Calculated properties

At the r2SCAN level, Sr2Ag2Al (space group Immm) shows a density of states within about 0.2 eV of the Fermi energy of 0.506 states/eV per atom.